First-principles data

r2SCAN+rVV10 run on Mn3La4Sb8 [No. 121] finished: ω_p = 3.26 eV, RMS Fermi velocity = 5.94 ×10⁵ m/s, ρ·λ = 32.3 ×10⁻¹⁶ Ω m², plasma frequency along the direction where it is lowest = 0.92 eV, ħω_p (max) = 3.94 eV, resistivity–mean free path product along the best axis = 22.9 ×10⁻¹⁶ Ω m²
r2SCAN shifted to the HSE06 gap run on Cs4O12Br [No. 204] finished: direct-transition absorption coefficient α(589 nm) = 0.00 per μm, theoretical maximum power conversion efficiency of a 0.5 μm thick solar cell from direct absorption = 21.8 %
r2SCAN+U run on Cr4OF11 [No. 1] finished: N_v at 300 K = 1.1e+21 cm⁻³, valence-band separation E_v1 − E_v2 within the VBM spin channel = 0.25 eV, E_VBM − E_VBM(opposite spin) = 2.03 eV
r2SCAN+U run on NiCO3 [No. 33] finished: electron DOS effective mass = 13 m₀, effective density of states in the conduction band at 300 K = 1.2e+21 cm⁻³, separation between the lowest conduction band and the next one of the same spin = 0.00 eV, hole mass = 8.8 m₀, valence band DOS mass = 9.4 m₀, N_v at 300 K = 7.2e+20 cm⁻³
r2SCAN+U run on IrCrFeO6 [No. 163] finished: modulus of elasticity in shear = 83.6 GPa, Young modulus = 219 GPa, Poisson's ratio = 0.31, mass density = 7.13 g/cm³, bulk modulus −V(∂P/∂V) = 187 GPa, A^U = 0.54
r2SCAN+U run on Ca2VO4 [Pbam] finished: ⟨q_Bader⟩(Ca) = 1.56 e, ⟨q_Bader⟩(V) = 2.20 e, ⟨q_Bader⟩(O) = -1.33 e
r2SCAN meta-GGA run on TaLiH4 [No. 123] finished: closest Ta–H contact distance = 1.93 Å, closest Li–H contact distance = 1.97 Å
r2SCAN meta-GGA run on Ni2Zr2P3 [No. 12] finished: formation energy from the elements = -1.14 eV atom⁻¹